transition-state theory on HSE06-D3(BJ)//r2SCAN+rVV10 gives the reaction O-H* + SiH3Cl → O-SiH3* + HCl (first ligand exchange) on hydroxylated m-HfO2(-111) surface with 2.3 nm⁻² terminal and 2.3 nm⁻² bridging OH (slab area 1.31 nm² per cell) (remark: r2SCAN+rVV10 missed its lab check on barriers; a higher saddle may lie on the way; a lower path may exist; other bonds change too) a log10 of the reaction rate per free site (s⁻¹) from the gas phase at 1 Torr and 400 °C of 2.1, a decadic logarithm of the unimolecular rate constant (s⁻¹) for reaction of the adsorbed complex at 100 °C of -6.3, a decadic logarithm of the unimolecular rate constant (s⁻¹) for reaction of the adsorbed complex at 200 °C of -1.8, a decadic logarithm of the unimolecular rate constant (s⁻¹) for reaction of the adsorbed complex at 300 °C of 1.1 and a decadic logarithm of the unimolecular rate constant (s⁻¹) for reaction of the adsorbed complex at 400 °C of 3.1.
transition-state theory on HSE06-D3(BJ)//r2SCAN+rVV10 predicts that the etch step (*N)2(*NH)Si(CF3) + HF(g) → (*N)2(*NH)SiF + CHF3(g) (HF replacing CF3) on (0001) surface of β-Si3N4 terminated by NH2 (6.0 nm⁻²) and NH (6.0 nm⁻²) (supercell cross-section 1.50 nm²) (remark: r2SCAN+rVV10 missed its lab check on barriers; a higher saddle may lie on the way; a lower path may exist) has a log10 of the reaction rate per free site in s⁻¹ from the gas phase at 1 Torr and 250 °C of -15.9, a log10 of the reaction rate per free site in s⁻¹ from the gas phase at 1 Torr and 600 °C of -7.8, a decadic logarithm of the barrier-crossing rate constant in s⁻¹ from the adsorbed state at 25 °C of -31.4, a decadic logarithm of the barrier-crossing rate constant in s⁻¹ from the adsorbed state at 250 °C of -11.8 and a decadic logarithm of the barrier-crossing rate constant in s⁻¹ from the adsorbed state at 600 °C of -1.3.
transition-state theory on RPBE//r2SCAN+rVV10 gives the reaction NH3(g) + C2H5* → NH2* + C2H6(g) (exchange with a surface group; the molecule's H atom bonds to the surface group's C atom, and the rest of the molecule stays on the surface) at a surface Al atom on (11-20)-oriented AlN surface, otherwise free of adsorbates (with H bonded to a neighboring N, cell area 1.07 nm²) (remark: not checked against measurements) a log10 of the reaction rate per free site (s⁻¹) from the gas phase at 1 Torr and 1100 °C of 2.2, a log10 of the reaction rate per free site (s⁻¹) from the gas phase at 1 Torr and 1350 °C of 2.4, a log10 of the reaction rate per free site (s⁻¹) from the gas phase at 1 Torr and 1600 °C of 2.5, a decadic logarithm of the unimolecular rate constant (s⁻¹) for reaction of the adsorbed complex at 1100 °C of 8.9, a decadic logarithm of the unimolecular rate constant (s⁻¹) for reaction of the adsorbed complex at 1350 °C of 9.6 and a decadic logarithm of the unimolecular rate constant (s⁻¹) for reaction of the adsorbed complex at 1600 °C of 10.1.
transition-state theory on r2SCAN+rVV10 predicts that the reaction (O)2Zr(C5H5)(NMe2)* + H2O → (O)2Zr(C5H5)(OH)* + HNMe2 (co-reactant's ligand exchange; following O-H* + ZrCp(NMe2)3 → O-Zr(C5H5)(NMe2)2* + HNMe2 and then O-H* + O-Zr(C5H5)(NMe2)2* → (O)2Zr(C5H5)(NMe2)* + HNMe2; the grafted Zr is bonded to two O of the surface) on SiO2 (amorphous, OH coverage 4.1 nm⁻²) (slab area 1.45 nm² per cell) (remark: this method missed its lab check on barriers; a higher saddle may lie on the way; one patch of a glass that a learned potential made; the reference surface relaxed to a lower form) has a log10 of the reaction rate per free site (s⁻¹) from the gas phase at 1 Torr and 100 °C of 3.5, a log10 of the reaction rate per free site (s⁻¹) from the gas phase at 1 Torr and 200 °C of 3.2, a log10 of the reaction rate per free site (s⁻¹) from the gas phase at 1 Torr and 300 °C of 2.9, a log10 of the reaction rate per free site (s⁻¹) from the gas phase at 1 Torr and 400 °C of 2.8, a decadic logarithm of the unimolecular rate constant (s⁻¹) for reaction of the adsorbed complex at 100 °C of 4.1 and a decadic logarithm of the unimolecular rate constant (s⁻¹) for reaction of the adsorbed complex at 200 °C of 5.5.
transition-state theory on r2SCAN+rVV10 predicts that the reaction SiH2Cl2(g) → SiH2Cl* + Cl* (dissociative adsorption; SiH2Cl goes to the Ga adatom and Cl to the Ga rest atom) at an adatom and the nearest rest atom (bare Ga and bare Ga) on clean GaN(0001)-(2×2) with Ga adatoms (periodic surface cell, 1.05 nm²) (remark: this method missed its lab check on barriers) has a log10 of the reaction rate per free site in s⁻¹ from the gas at 1 Torr and 700 °C of 3.8, a log10 of the reaction rate per free site in s⁻¹ from the gas at 1 Torr and 900 °C of 3.4, a log10 of the reaction rate per free site in s⁻¹ from the gas at 1 Torr and 1100 °C of 3.2, a log k (base 10, s⁻¹) referenced to the adsorbed state, T = 700 °C of 11.9, a log k (base 10, s⁻¹) referenced to the adsorbed state, T = 900 °C of 12.0 and a log k (base 10, s⁻¹) referenced to the adsorbed state, T = 1100 °C of 12.0.
transition-state theory on HSE06-D3(BJ)//r2SCAN+rVV10 with a CCSD(T) cluster correction gives the reaction C2H4(g) → C2H4* (addition to dangling bonds; one C atom bonds to each site) at the two atoms of the upper terrace's last dimer (bare Si and bare Si) on otherwise H-saturated Si(001)(2×1) containing rebonded SB steps (periodic surface cell, 4.73 nm²) (remark: r2SCAN+rVV10 missed its lab check on barriers) a log10 of the reaction rate per free site in s⁻¹ from the gas at 1 Torr and 400 °C of 2.5, a log10 of the reaction rate per free site in s⁻¹ from the gas at 1 Torr and 600 °C of 2.4, a log10 of the reaction rate per free site in s⁻¹ from the gas at 1 Torr and 800 °C of 2.3, a log10 of the reaction rate per free site in s⁻¹ from the gas at 1 Torr and 1000 °C of 2.3 and a log k (base 10, s⁻¹) referenced to the adsorbed state, T = 400 °C of 11.8.
transition-state theory on r2SCAN+rVV10 gives the etch step (*Ge)SiH(OH)2 + HF(g) → *GeH + SiHF(OH)2(g) (HF breaking the last Si-Ge back bond) on Ge(111), with one H on each top Ge atom (1.25 nm² cell) (remark: this method missed its lab check on barriers) a log10 of the reaction rate per free site in s⁻¹ from the gas phase at 1 Torr and 25 °C of -12.5, a log10 of the reaction rate per free site in s⁻¹ from the gas phase at 1 Torr and 250 °C of -6.0, a log10 of the reaction rate per free site in s⁻¹ from the gas phase at 1 Torr and 600 °C of -2.5, a decadic logarithm of the barrier-crossing rate constant in s⁻¹ from the adsorbed state at 25 °C of -9.8, a decadic logarithm of the barrier-crossing rate constant in s⁻¹ from the adsorbed state at 250 °C of -0.2 and a decadic logarithm of the barrier-crossing rate constant in s⁻¹ from the adsorbed state at 600 °C of 5.0.
transition-state theory on RPBE//r2SCAN+rVV10 gives the reaction SiH3CH3(g) → SiH3* + CH3* (dissociative adsorption; SiH3 goes to the Sn atom and CH3 to the Ge atom) at neighbouring atoms of two dimers in one row (bare Ge and bare Sn) on otherwise H-saturated Ge(001)(2×1) (periodic surface cell, 2.56 nm²) (remark: r2SCAN+rVV10 missed its lab check on barriers) a log10 of the reaction rate per free site in s⁻¹ from the gas at 1 Torr and 300 °C of -13.8, a log10 of the reaction rate per free site in s⁻¹ from the gas at 1 Torr and 400 °C of -11.6 and a log10 of the reaction rate per free site in s⁻¹ from the gas at 1 Torr and 500 °C of -9.9.
transition-state theory on r2SCAN+rVV10 gives the reaction O-H* + SnH4 → O-SnH3* + H2 (first ligand exchange) on hydroxylated rutile SnO2(110), with 4.7 terminal OH and 4.7 bridging OH per nm² (1.29 nm² cell) (remark: this method missed its lab check on barriers; sensitive to the slab's thickness) a log10 of the reaction rate per free site in s⁻¹ from the gas at 1 Torr and 100 °C of -6.5, a log10 of the reaction rate per free site in s⁻¹ from the gas at 1 Torr and 200 °C of -4.7, a log10 of the reaction rate per free site in s⁻¹ from the gas at 1 Torr and 300 °C of -3.5, a log10 of the reaction rate per free site in s⁻¹ from the gas at 1 Torr and 400 °C of -2.6, a log k (base 10, s⁻¹) referenced to the adsorbed state, T = 100 °C of 0.2 and a log k (base 10, s⁻¹) referenced to the adsorbed state, T = 200 °C of 2.6.
transition-state theory on HSE06-D3(BJ)//r2SCAN+rVV10 gives the etch step CH2F2(g) → CH2F (on 1 As) + F (on 1 Ga) (CH2F2 breaking its C-F bond) on clean (110) facet of In0.5Ga0.5As (supercell cross-section 1.46 nm²) (remark: not checked against measurements; the alloy is an ordered stand-in) a log10 of the reaction rate per free site in s⁻¹ from the gas phase at 1 Torr and 25 °C of -10.0, a log10 of the reaction rate per free site in s⁻¹ from the gas phase at 1 Torr and 250 °C of -5.1, a log10 of the reaction rate per free site in s⁻¹ from the gas phase at 1 Torr and 600 °C of -2.2, a decadic logarithm of the barrier-crossing rate constant in s⁻¹ from the adsorbed state at 25 °C of -5.3, a decadic logarithm of the barrier-crossing rate constant in s⁻¹ from the adsorbed state at 250 °C of 1.8 and a decadic logarithm of the barrier-crossing rate constant in s⁻¹ from the adsorbed state at 600 °C of 5.7.
transition-state theory on HSE06-D3(BJ)//r2SCAN+rVV10 gives the reaction PH3(g) + Cl* → PH2* + HCl(g) (exchange with a surface group; the molecule's H atom bonds to the surface group's Cl atom, and the rest of the molecule stays on the surface) at a surface Ga atom on mixed-dimer GaP(001)-(2×4) surface, otherwise clean (with H bonded to a neighboring P, cell area 2.36 nm²) (remark: not checked against measurements; a lower path may exist; the barrier may be largely the molecule's release from another site; the products lie above the transition state) a log10 of the reaction rate per free site (s⁻¹) from the gas phase at 1 Torr and 400 °C of -0.8, a log10 of the reaction rate per free site (s⁻¹) from the gas phase at 1 Torr and 550 °C of -0.2, a log10 of the reaction rate per free site (s⁻¹) from the gas phase at 1 Torr and 700 °C of 0.3, a decadic logarithm of the unimolecular rate constant (s⁻¹) for reaction of the adsorbed complex at 400 °C of 3.3, a decadic logarithm of the unimolecular rate constant (s⁻¹) for reaction of the adsorbed complex at 550 °C of 5.0 and a decadic logarithm of the unimolecular rate constant (s⁻¹) for reaction of the adsorbed complex at 700 °C of 6.1.
transition-state theory on RPBE//r2SCAN+rVV10 gives the reaction Al(CH3)3(g) → Al(CH3)2* + CH3* (dissociative adsorption; Al(CH3)2 goes to the Sb atom and CH3 to the Ga atom) at two bonded surface atoms (bare Ga and bare Sb) on GaSb(110) surface without adsorbates (periodic surface cell, 1.58 nm²) (remark: r2SCAN+rVV10 missed its lab check on barriers) a log10 of the reaction rate per free site in s⁻¹ from the gas at 1 Torr and 400 °C of -3.3, a log10 of the reaction rate per free site in s⁻¹ from the gas at 1 Torr and 550 °C of -2.7 and a log10 of the reaction rate per free site in s⁻¹ from the gas at 1 Torr and 700 °C of -2.3.
transition-state theory on RPBE//r2SCAN+rVV10 predicts that the reaction CCl4(g) → CCl3* + Cl* (dissociative adsorption; CCl3 goes to the P atom and Cl to the In atom) at the two atoms of one dimer (bare In and bare P) on clean InP(001)-2×4 with mixed dimers (2.77 nm² cell) (remark: r2SCAN+rVV10 missed its lab check on barriers) has a log10 of the reaction rate per free site in s⁻¹ from the gas at 1 Torr and 400 °C of -0.5, a log10 of the reaction rate per free site in s⁻¹ from the gas at 1 Torr and 550 °C of 0.1 and a log10 of the reaction rate per free site in s⁻¹ from the gas at 1 Torr and 700 °C of 0.6.
transition-state theory on RPBE//r2SCAN+rVV10 predicts that the ligand transfer O* + POCl3 → O-POCl2* + Cl*, which hands Cl to a top Mg atom (originally bonded to 5 O) on bare MgO(100) (1.41 nm² cell) (remark: not checked against measurements; a lower path may exist) has a log10 of the reaction rate per free site (s⁻¹) from the gas at 1 Torr and 150 °C of -8.5, a log10 of the reaction rate per free site (s⁻¹) from the gas at 1 Torr and 250 °C of -6.7 and a log10 of the reaction rate per free site (s⁻¹) from the gas at 1 Torr and 350 °C of -5.5.
transition-state theory on rev-vdW-DF2//r2SCAN+rVV10 predicts that the reaction Sb(CH3)3(g) → Sb(CH3)2* + CH3* (dissociative adsorption; Sb(CH3)2 goes to the As atom and CH3 to the Ga atom) at a threefold atom at the trench's edge and the dimer atom that it bears (bare Ga and bare As) on clean β2(2×4)-reconstructed GaAs(001) (periodic surface cell, 2.55 nm²) (remark: r2SCAN+rVV10 missed its lab check on barriers; a higher saddle may lie on the way; a lower path may exist) has a log10 of the reaction rate per free site in s⁻¹ from the gas at 1 Torr and 400 °C of -5.3, a log10 of the reaction rate per free site in s⁻¹ from the gas at 1 Torr and 550 °C of -4.2, a log10 of the reaction rate per free site in s⁻¹ from the gas at 1 Torr and 700 °C of -3.5, a log k (base 10, s⁻¹) referenced to the adsorbed state, T = 400 °C of 0.1, a log k (base 10, s⁻¹) referenced to the adsorbed state, T = 550 °C of 2.3 and a log k (base 10, s⁻¹) referenced to the adsorbed state, T = 700 °C of 3.8.
transition-state theory on HSE06-D3(BJ)//r2SCAN+rVV10 gives the etch step CF4(g) → CF2 (on 1 O) + 2 F (each on 1 Al), with the surface's O-Al formed, and O-Al parted (CF4 breaking its C-F bond) on bare α-Al2O3(0001) (1.37 nm² cell) (remark: not checked against measurements) a log10 of the reaction rate per free site (s⁻¹) from the gas at 1 Torr and 25 °C of -25.3, a log10 of the reaction rate per free site (s⁻¹) from the gas at 1 Torr and 250 °C of -13.5, a log10 of the reaction rate per free site (s⁻¹) from the gas at 1 Torr and 600 °C of -7.1, a common logarithm of the elementary-step rate constant in s⁻¹ at 25 °C, referenced to the adsorbed state of -19.6, a common logarithm of the elementary-step rate constant in s⁻¹ at 250 °C, referenced to the adsorbed state of -5.9 and a common logarithm of the elementary-step rate constant in s⁻¹ at 600 °C, referenced to the adsorbed state of 1.4.
transition-state theory on rev-vdW-DF2//r2SCAN+rVV10 gives the etch step (*Ge)(*Si)GeF2 + HF(g) → (*Ge)GeF3 + *SiH (HF breaking the Ge-Si back bond; once the site has reacted with 1 HF) on (100) surface of Si0.5Ge0.5 in the 2×1 reconstruction with one H at each end of every dimer (reacting Ge with initial Ge–F 1.75, 1.77 Å, Ge–Si 2.39 Å and Ge–Ge 2.43 Å, 2.39 Å bond cleaved, 1.22 nm² supercell) (remark: r2SCAN+rVV10 missed its lab check on barriers; one random arrangement of the alloy) a log10 of the reaction rate per free site in s⁻¹ from the gas phase at 1 Torr and 25 °C of -19.8, a log10 of the reaction rate per free site in s⁻¹ from the gas phase at 1 Torr and 250 °C of -10.0, a log10 of the reaction rate per free site in s⁻¹ from the gas phase at 1 Torr and 600 °C of -4.7, a decadic logarithm of the barrier-crossing rate constant in s⁻¹ from the adsorbed state at 25 °C of -16.1, a decadic logarithm of the barrier-crossing rate constant in s⁻¹ from the adsorbed state at 250 °C of -3.9 and a decadic logarithm of the barrier-crossing rate constant in s⁻¹ from the adsorbed state at 600 °C of 2.6.
transition-state theory on r2SCAN+rVV10 gives the etch step (*N)(*O)2Si(NH2) + HF(g) → (*N)(*O)SiF(NH2) + *OH (HF breaking the Si-O back bond) on amorphous Si2N2O surface with 1.7 NH2/nm², 3.4 OH/nm² and 3.4 NH/nm² (reacting Si: initial d(Si-O) = 1.63, 1.64 Å, d(Si-N) = 1.71, 1.72 Å, 1.63 Å bond broken, 1.18 nm² supercell) (remark: this method missed its lab check on barriers; its edge-sharing tetrahedra may be unusually reactive; one patch of a glass that a learned potential made; one site of one small amorphous model; the surface is metastable, as it has a lower form) a log10 of the reaction rate per free site in s⁻¹ from the gas phase at 1 Torr and 250 °C of 1.5, a log10 of the reaction rate per free site in s⁻¹ from the gas phase at 1 Torr and 600 °C of 1.9, a decadic logarithm of the barrier-crossing rate constant in s⁻¹ from the adsorbed state at 25 °C of -4.4, a decadic logarithm of the barrier-crossing rate constant in s⁻¹ from the adsorbed state at 250 °C of 3.1 and a decadic logarithm of the barrier-crossing rate constant in s⁻¹ from the adsorbed state at 600 °C of 7.2.
transition-state theory on ωB97M-V//r2SCAN+rVV10 with a CCSD(T) cluster correction gives the reaction C-H* + ZnEt2 → C-ZnEt* + C2H6 (ligand exchange on a hydrogen-ended surface) on diamond(111) with one H per top-layer C atom (periodic surface cell, 0.88 nm²) (remark: not checked against measurements) a log10 of the reaction rate per free site in s⁻¹ from the gas at 1 Torr and 100 °C of -29.1, a log10 of the reaction rate per free site in s⁻¹ from the gas at 1 Torr and 200 °C of -22.8, a log10 of the reaction rate per free site in s⁻¹ from the gas at 1 Torr and 300 °C of -18.6, a log10 of the reaction rate per free site in s⁻¹ from the gas at 1 Torr and 400 °C of -15.7, a log k (base 10, s⁻¹) referenced to the adsorbed state, T = 100 °C of -24.3 and a log k (base 10, s⁻¹) referenced to the adsorbed state, T = 200 °C of -16.5.
transition-state theory on r2SCAN+rVV10 predicts that the reaction H2O → OH* + H* (dissociative adsorption) on bare Cu(100) (1.01 nm² cell) (remark: this method missed its lab check on barriers) has a log10 of the reaction rate per free site in s⁻¹ from the gas at 1 Torr and 100 °C of -0.3, a log10 of the reaction rate per free site in s⁻¹ from the gas at 1 Torr and 200 °C of 0.3, a log10 of the reaction rate per free site in s⁻¹ from the gas at 1 Torr and 300 °C of 0.7, a log10 of the reaction rate per free site in s⁻¹ from the gas at 1 Torr and 400 °C of 1.0, a log k (base 10, s⁻¹) referenced to the adsorbed state, T = 100 °C of 2.8 and a log k (base 10, s⁻¹) referenced to the adsorbed state, T = 200 °C of 4.6.
transition-state theory on RPBE//r2SCAN+rVV10 gives the reaction H2O → OH* + H* (dissociative adsorption) on 1L h-BN (slab area 1.35 nm² per cell) (remark: r2SCAN+rVV10 missed its lab check on barriers) a log10 of the reaction rate per free site (s⁻¹) from the gas phase at 1 Torr and 100 °C of -21.0, a log10 of the reaction rate per free site (s⁻¹) from the gas phase at 1 Torr and 200 °C of -16.2, a log10 of the reaction rate per free site (s⁻¹) from the gas phase at 1 Torr and 300 °C of -13.1 and a log10 of the reaction rate per free site (s⁻¹) from the gas phase at 1 Torr and 400 °C of -10.9.
transition-state theory on rev-vdW-DF2//r2SCAN+rVV10 predicts that the etch step SF6(g) → 4 F (each on 1 Si) + SF2 (on 1 C) (SF6 breaking its S-F bond) on bare 4H-SiC(11-20) (1.07 nm² cell) (remark: not checked against measurements; a spin crossing wasn't calculated) has a log10 of the reaction rate per free site (s⁻¹) from the gas at 1 Torr and 250 °C of 4.3 and a log10 of the reaction rate per free site (s⁻¹) from the gas at 1 Torr and 600 °C of 4.0.
transition-state theory on RPBE//r2SCAN+rVV10 gives the etch step CH3Cl(g) → CH3 (on 1 O) + Cl (on 1 W) (CH3Cl breaking its C-Cl bond) on bare monoclinic WO3(001) (1.08 nm² cell) (remark: not checked against measurements) a log10 of the reaction rate per free site (s⁻¹) from the gas at 1 Torr and 25 °C of -35.5.
transition-state theory on ωB97M-V//r2SCAN+rVV10 predicts that the ligand transfer F* + BBr3 → Br* + BFBr2, which hands Br to a top Zr atom (originally bonded to 6 F) on ZrF4 (β polymorph), (-111) surface (1.80 nm^2 surface supercell) (remark: r2SCAN+rVV10 missed its lab check on barriers) has a log10 of the reaction rate per free site (s⁻¹) from the gas at 1 Torr and 150 °C of 1.1, a log10 of the reaction rate per free site (s⁻¹) from the gas at 1 Torr and 250 °C of 1.0, a log10 of the reaction rate per free site (s⁻¹) from the gas at 1 Torr and 350 °C of 1.0, a common logarithm of the elementary-step rate constant in s⁻¹ at 150 °C, referenced to the adsorbed state of 6.6, a common logarithm of the elementary-step rate constant in s⁻¹ at 250 °C, referenced to the adsorbed state of 7.6 and a common logarithm of the elementary-step rate constant in s⁻¹ at 350 °C, referenced to the adsorbed state of 8.3.
transition-state theory on rev-vdW-DF2//r2SCAN+rVV10 predicts that the etch step SF6(g) → 3 F (each on 1 Ni) + SF3 (near the surface, with no covalent bond to it), where the SF3 is held as a cation (SF6 breaking its S-F bond) on clean Ni(111) surface (0.83 nm^2 surface supercell) (remark: not checked against measurements) has a log10 of the reaction rate per free site (s⁻¹) from the gas at 1 Torr and 25 °C of 1.8, a log10 of the reaction rate per free site (s⁻¹) from the gas at 1 Torr and 250 °C of 2.7, a log10 of the reaction rate per free site (s⁻¹) from the gas at 1 Torr and 600 °C of 3.5, a common logarithm of the elementary-step rate constant in s⁻¹ at 25 °C, referenced to the adsorbed state of 9.6 and a common logarithm of the elementary-step rate constant in s⁻¹ at 250 °C, referenced to the adsorbed state of 11.3.
transition-state theory on rev-vdW-DF2//r2SCAN+rVV10 predicts that the reaction O-Sn(tBu)(NMe2)2* + H2O → O-Sn(tBu)(NMe2)(OH)* + HNMe2 (co-reactant's ligand exchange; following O-H* + Sn(tBu)(NMe2)3 → O-Sn(tBu)(NMe2)2* + HNMe2; the grafted Sn is bonded to one O of the surface) on hydroxylated bixbyite In2O3(111), with 3.4 bridging OH per nm² (1.78 nm² cell) (remark: r2SCAN+rVV10 missed its lab check on barriers; a higher saddle may lie on the way) has a log10 of the reaction rate per free site in s⁻¹ from the gas at 1 Torr and 100 °C of -0.4, a log10 of the reaction rate per free site in s⁻¹ from the gas at 1 Torr and 200 °C of 0.1, a log10 of the reaction rate per free site in s⁻¹ from the gas at 1 Torr and 300 °C of 0.5, a log10 of the reaction rate per free site in s⁻¹ from the gas at 1 Torr and 400 °C of 0.8, a log k (base 10, s⁻¹) referenced to the adsorbed state, T = 100 °C of 0.6 and a log k (base 10, s⁻¹) referenced to the adsorbed state, T = 200 °C of 3.1.
transition-state theory on HSE06-D3(BJ)//r2SCAN+rVV10 predicts that the reaction O-GaEt2* + H2O2 → O-GaEt(OEt)* + H2O (oxidant's insertion; following O-H* + GaEt3 → O-GaEt2* + C2H6; the grafted Ga is bonded to one O and one OH of the surface) on hydroxylated β-Ga2O3(010) with 5.8 terminal and 5.8 bridging OH/nm² (periodic surface cell, 1.37 nm²) (remark: not checked against measurements; a higher saddle may lie on the way; a lower path may exist; a structure isn't fully relaxed; the barrier may be largely the molecule's release from another site) has a log10 of the reaction rate per free site in s⁻¹ from the gas at 1 Torr and 200 °C of -7.0, a log10 of the reaction rate per free site in s⁻¹ from the gas at 1 Torr and 300 °C of -5.5, a log10 of the reaction rate per free site in s⁻¹ from the gas at 1 Torr and 400 °C of -4.4, a log k (base 10, s⁻¹) referenced to the adsorbed state, T = 100 °C of -9.4, a log k (base 10, s⁻¹) referenced to the adsorbed state, T = 200 °C of -4.6 and a log k (base 10, s⁻¹) referenced to the adsorbed state, T = 300 °C of -1.5.
transition-state theory on HSE06-D3(BJ)//r2SCAN+rVV10 predicts that the reaction GeH4(g) + NH2* → NH(GeH3)* + H2(g) (exchange with a surface group; the two bonds swap partners) at a surface In atom on (0001) surface of InN, hydrogen-terminated away from the reaction site (0.75 ML H coverage, H on an adjacent In, 1.30 nm² surface cell) (remark: not checked against measurements; a lower path may exist; the saddle may be that of another motion; the surface rearranged as it relaxed) has a log10 of the reaction rate per free site in s⁻¹ from the gas at 1 Torr and 400 °C of 0.6, a log10 of the reaction rate per free site in s⁻¹ from the gas at 1 Torr and 550 °C of 1.2, a log10 of the reaction rate per free site in s⁻¹ from the gas at 1 Torr and 700 °C of 1.7, a log10 of the rate coefficient in s⁻¹ for the barrier crossing out of an intermediate at 400 °C of 3.0, a log10 of the rate coefficient in s⁻¹ for the barrier crossing out of an intermediate at 550 °C of 4.9 and a log10 of the rate coefficient in s⁻¹ for the barrier crossing out of an intermediate at 700 °C of 6.2.